Simulation summary

compound & symmetry & system & functional & result \\
\hline
cubic TiRuFeGe & F-43m & ε_[001] = -1.5%, uniaxial & DFT-HSE06 & calculated minimum direct band gap 1.383 eV; strain energy 3.327 meV/atom; uniaxial stress σ (positive in tension) -5.627 GPa \\
orthorhombic ordered Hg0.25Mg0.75Te & Amm2 & ε_[001] = -1%, uniaxial & AM05 & calculated minimum direct band gap 0.913 eV \\